{"formula": "scandium aluminum nitride ScAl3N4", "sg": "#8", "xc": "PBEsol", "mean distance from Al to its 4 nearest neighbours [Å]": 1.920, "mean distance from Sc to its 4 nearest neighbours [Å]": 2.035}